Calculated properties

r²SCAN+rVV10 predicts that ordered Mg₀.₇₅Cd₀.₂₅S (space group Cmmm, No. 65) has a volume of 18 Å³/atom. DFT (r2SCAN) predicts that GaHf₄S₈ (space group R-3m, No. 166) has a volume of 24 Å³/atom. DFT (r2SCAN) predicts that Cs₂LiPO₄ (space group F-43m, No. 216) has a volume of 17 Å³/atom. vdW-DF3-opt2 predicts that Nb4CH3S8 (space group R3m) has a volume of 18 Å³/atom. SCAN gives Y₂HfRu (space group Pnma, No. 62) a volume of 25 Å³/atom. r²SCAN+rVV10 predicts that Al2Te5 (space group C2/m) has a volume of 32 Å³/atom. DFT (r2SCAN) predicts that Fe₅Co₄ (space group I4/mmm, No. 139) has a volume of 11 Å³/atom. hybrid DFT (HSE06) predicts that NaTaW3O12 (space group C2/c) has a volume of 16 Å³/atom.